First-principles data

Formula; System; Method; Remark; Result
transition structure for gas-phase silyl-group transfer between Co(CH2CHCH2)(CO)3 and Si2Cl6 to form Co(SiCl3)(CO)3 and SiCl3CH2CHCH2; singlet path; ωB97X-D3(BJ); -; "Si-C distance (forming bond) 1.90 Å; Si-C Mayer bond order (forming bond) 1.03"
TS of the protolysis SiI2(CH3)2(g) + HI(g) → SiI3CH3(g) + CH4(g); singlet path; ωB97X-D3(BJ); -; "Si-C distance (breaking bond) 2.16 Å; Si-C Mayer bond order (breaking bond) 0.60; H-I distance (breaking bond) 2.15 Å; H-I Mayer bond order (breaking bond) 0.33; Si-I distance (forming bond) 3.02 Å; Si-I Mayer bond order (forming bond) 0.45"
the second transition state in the aqueous oxidation of the Si-C bond of Si(OSiH3)(OH)2-CH3 (a cluster model of a low-k organosilicate) by HO2⁻; "3 further explicit waters, etchant at 1 mol/L, multistep oxidation; at this point: C-O forms, Si-C breaks, O-O breaks and H transfer"; B3LYP-D4/C-PCM; -; "Si-C distance (bond to the leaving group) 2.097 Å; magnitude of the imaginary frequency 555 cm-1"
transition state of the gas-phase reaction CoCp2 + Si(NH2)4 → Co(NH2)Cp + Si(NH2)3(cyclo[CHCHCHCHCH]); "quartet path; second reactant: a molecular model of an amino group; surface modeled: silicon nitride"; ωB97X-D3(BJ); another of the model's groups binds in the highest saddle, which may lie too low; "Si-C distance (forming bond) 2.42 Å; Si-C Mayer bond order (forming bond) 0.46"
protonolysis reaction SiH(CH3)(OCH3)2(g) + CH3OH(g) → SiH(OCH3)3(g) + CH4(g); -; ωB97X-D3(BJ); -; "Si-C distance (reacting bond in the first reactant) 1.85 Å; Si-C Mayer bond order (reacting bond in the first reactant) 1.15; Hirshfeld charge on the Si in the first reactant 0.46 e; H-O distance (reacting bond in the second reactant) 0.96 Å; H-O Mayer bond order (reacting bond in the second reactant) 0.98"
first transition state in the aqueous cleavage of the Si-C bond of Si(OH)2F-CH2SiH3 (a cluster model of SiC or SiCO) by water (helped by ethylenediamine); "3 further explicit waters, etchant at 1 mol/L, associative path; at this point: Si-O forms and 2 H transfers"; B3LYP-D4/C-PCM; -; "Si-C distance (bond to the leaving group) 1.871 Å; magnitude of the imaginary frequency 32 cm-1; Si-O distance (forming bond) 2.042 Å; angle between the forming bond and the bond to the leaving group 89 degrees"
the transition state of the gas-phase ligand exchange Ni(CH2CHCH2)Cp + SiF4 → NiCpF + SiF3CH2CHCH2; triplet path, step 1 of 2; ωB97X-D3(BJ); -; "Si-C distance (bond that the reaction forms) 2.46 Å; Si-C Mayer bond order (bond that the reaction forms) 0.42"
transition state of the gas-phase reaction CoCp2 + Si(OH)3(Si(OH)3) → Co(Si(OH)3)Cp + Si(OH)3(cyclo[CHCHCHCHCH]); "doublet path, step 2 of 2; second reactant: a molecular model of an oxygen vacancy, which is an Si-Si bond; surface modeled: silica"; ωB97X-D3(BJ); another of the model's groups binds in the highest saddle, which may lie too low; "Si-C distance (bond that the reaction forms) 1.95 Å; Si-C Mayer bond order (bond that the reaction forms) 0.79"
the intermediate in the aqueous cleavage of the Si-C bond of Si(OH)F2-CH3 (a cluster model of a low-k organosilicate) by HF with H3O⁺; "3 further explicit waters, etchant at 1 mol/L, its parts already together, associative path; at this point: adduct"; B3LYP-D4/C-PCM; -; Si-C distance (bond to the leaving group) 1.857 Å
activated complex of the insertion Si(CH3)4(g) + SiF2(g) → CH3Si(CH3)2SiF2CH3(g); singlet path; ωB97X-D3(BJ); -; "Si-C distance (breaking bond) 2.28 Å; Si-C Mayer bond order (breaking bond) 0.44; Si-Si distance (forming bond) 2.37 Å; Si-Si Mayer bond order (forming bond) 0.85; Si-C distance (forming bond) 2.10 Å; Si-C Mayer bond order (forming bond) 0.69"
third transition state in the aqueous oxidation of the Si-C bond of SiF3-CH2SiH3 (a cluster model of SiC or SiCO) by HO2⁻; "3 further explicit waters, etchant at 1 mol/L, multistep oxidation; at this point: C-O forms, Si-C breaks, O-O breaks and H transfer"; B3LYP-D4/C-PCM; -; "Si-C distance (bond to the leaving group) 2.018 Å; magnitude of the imaginary frequency 540 cm-1"
TS of the protolysis SiH(CH3)3(g) + CH3SH(g) → SiH(CH3)2(SCH3)(g) + CH4(g); singlet path; ωB97X-D3(BJ); -; "Si-C distance (breaking bond) 2.17 Å; Si-C Mayer bond order (breaking bond) 0.60; H-S distance (breaking bond) 1.75 Å; H-S Mayer bond order (breaking bond) 0.39; Si-S distance (forming bond) 2.59 Å; Si-S Mayer bond order (forming bond) 0.49"